Calculated properties

Compound; Symmetry; Method; Remark; Formation energy [eV per atom]
ordered In₀.₇₅Ga₀.₂₅Se; Cmmm; PBE; doubtful: it includes the strain energy of another functional's geometry; -0.44